Calculations on Ta2Te in C2/m, #12 with r2SCAN yield an Im ε_inter at ħω = 0.5 eV of 69, an Im ε_inter at ħω = 0.75 eV of 47, an Im ε_inter at ħω = 1 eV of 36, an Im ε_inter at ħω = 1.25 eV of 31, an Im ε_inter at ħω = 1.5 eV of 26 and an Im ε_inter at ħω = 2 eV of 20.
Calculations on hcp Tc in P63/mmc with r2SCAN yield an Im ε_inter at ħω = 3 eV of 28 and an Im ε_inter at ħω = 5 eV of 12.
Calculations on Ag5Ca6Cu in Cmmm, #65 with r2SCAN yield an Im ε_inter at ħω = 0.5 eV of 2.4, an Im ε_inter at ħω = 0.75 eV of 2.0, an Im ε_inter at ħω = 1 eV of 3.0, an Im ε_inter at ħω = 1.25 eV of 4.9, an Im ε_inter at ħω = 1.5 eV of 6.6 and an Im ε_inter at ħω = 2 eV of 7.7.
Calculations on C2MoY2 in P4_2/mnm, #136 with r2SCAN yield an Im ε_inter at ħω = 0.5 eV of 39, an Im ε_inter at ħω = 0.75 eV of 24, an Im ε_inter at ħω = 1 eV of 25, an Im ε_inter at ħω = 1.25 eV of 19, an Im ε_inter at ħω = 1.5 eV of 19 and an Im ε_inter at ħω = 2 eV of 14.